r²SCAN predicts that the (10-10) surface plane of hexagonal LiPrGe (space group P-62m) (thickness t = 6.2 Å) (remark: doubtful: the cell isn't fully relaxed) has a net spin moment of 0.7 μ_B/atom.
HSE06 predicts that Cd(Hg)^0 (site 2 of 2) in monoclinic CdHg2Zn3Te6 (space group Cm) (36-atom supercell) has an average outward movement of the atoms coordinating the defect site of -0.002 Å and a maximum host-atom displacement of 0.006 Å.
PBEsol gives As substituting for Te (next to 3 Ba, 2 Ca and 1 Sr) in Ba2SrCaTe4 (space group P2/m) (12.5% As) (remark: doubtful: the moment doesn't fit the electron count, so bands are partly filled on this k-mesh) a total magnetization of the cell of 0.772 Bohr magnetons and a highest spin moment of any atom of 0.382 Bohr magnetons.
PBEsol predicts that the (110) surface plane of tetragonal VCo3Ga2 (space group P4/mmm) (thickness t = 5.7 Å) has a net spin moment of 0.2 μ_B/atom.
r²SCAN gives Y3GaSe2 (space group Immm) a unit-cell parameter a of 4.014 Å, a lattice parameter b of 5.820 Å, a c of 12.66 Å, a crystal density of 5.550 g cm⁻³, an average nearest-neighbor distance ⟨d_NN⟩ of 2.897 Å and a min. internuclear distance of 2.883 Å.
PBEsol gives the (100) surface plane of monoclinic Sc3Pd7 (space group C2/m) (thickness t = 21.1 Å) a work function Φ of 3.7 eV.
LDA predicts that V(Cu)^0 in tetragonal LiCuAl2Se4 (space group I-42m) (32-atom supercell) (remark: doubtful) has a total magnetization of the cell of 0.000 Bohr magnetons and a highest spin moment of any atom of 0.000 Bohr magnetons.
optB88-vdW gives Ta substituting for Pt in PtTe (space group R-3m) (1 in 14) a near-Fermi-level density of states (DOS, window half-width ≈ 0.4 eV) of 0.469 states/eV per atom.
r²SCAN predicts that Sb(Si) in trigonal Sc3MnAl3Si2 (space group P31m) (1 out of 6) (remark: not the ground state; doubtful) has a total magnetization of the cell of 5.279 Bohr magnetons.
PBEsol gives Nb(Hf) in half-Heusler HfIrSb (1 out of 16) (remark: doubtful: the moment doesn't fit the electron count, so bands are partly filled on this k-mesh) a total magnetization of the cell of 0.778 Bohr magnetons and a highest spin moment of any atom of 0.411 Bohr magnetons.
MACE-MPA-0 (machine-learned potential) predicts that S(i)^0 in monoclinic manganese disulfide (space group Pm) (supercell size: 24 atoms, chemical potential limit: Mn-rich) (remark: doubtful: it includes the strain energy of another functional's geometry) has a defect formation enthalpy ΔH_f of 2.2 eV.
r²SCAN predicts that V(Y)^0 in tetragonal YAu2Si2 (space group I4/mmm) (25-atom supercell) has a near-Fermi-level density of states (DOS, window half-width ≈ 0.4 eV) of 0.269 states/eV per atom.
optB88-vdW gives Sb substituting for Si (site 1 of 2) in MoSi7C8 (space group I-4m2) (1 in 14) (remark: doubtful: it includes the strain energy of another functional's geometry) an energy of substitution of 3.9 eV.
r²SCAN predicts that Mn(Co) in tetragonal RhCo8S8 (space group I4/mmm) (1 out of 16) (remark: doubtful: the cells may be in different spin or electronic states, so their differences needn't come from the stated change) has a unit-cell parameter a of 6.996 Å, a c of 9.917 Å and a per-atom volume change ΔV/V_0 of 2.830 %.
r²SCAN predicts that the (001) surface plane of orthorhombic rubidium pentafluoroantimonate (space group Cmcm) (thickness t = 16.9 Å) has an IP of 6.4 eV.
r²SCAN predicts that SnGeC4Si2 (space group I-4) has a crystal density of 5.125 g cm⁻³, an average nearest-neighbor distance ⟨d_NN⟩ of 1.937 Å, a unit-cell parameter a of 4.587 Å, a c of 9.101 Å, an average bond length from Ge to its 4 closest atoms of 2.010 Å and an average bond length from C to its 4 closest atoms of 1.987 Å.
rVV10 predicts that rhombohedral scandium(III) selenide (space group R-3m) has an incompressibility of 38 GPa.
SCAN+rVV10 predicts that a neutral Se-on-P antisite in AlPSe3 (space group C2/m) (30-atom cell) has a total magnetization of the cell of 1.001 Bohr magnetons and a highest spin moment of any atom of 0.283 Bohr magnetons.
rev-vdW-DF2 gives monoclinic NbW2S4Te2 (space group Cm) a near-Fermi-level density of states (DOS, window half-width ≈ 0.2 eV) of 0.386 states/eV per atom.
TM predicts that the (100) surface plane of tetragonal LaTi2Rh2 (space group I4/mmm) (thickness t = 8.5 Å) has a work function Φ of 3.7 eV.
LDA predicts that Si(O) (site 5 of 5) in monoclinic yttrium oxyorthogermanate (space group C2/c) (1 out of 20) (remark: doubtful: it includes the strain energy of another functional's geometry) has an energy of substitution of 7.3 eV.
MACE-MPA-0 (machine-learned potential) gives tetragonal ScCoC2 (space group P4/nmm) a ΔH_f of -0.4 eV/atom.
r²SCAN gives BaTlAs (space group P3m1) a ΔH_f of -0.9 eV/atom.
MS1 predicts that TiNbAu8 (space group P4/m) has a near-Fermi-level density of states (DOS, window half-width ≈ 0.4 eV) of 0.497 states/eV per atom, a spin polarization P close to the Fermi level of 33.71 % and a highest spin moment of any atom of 0.805 Bohr magnetons.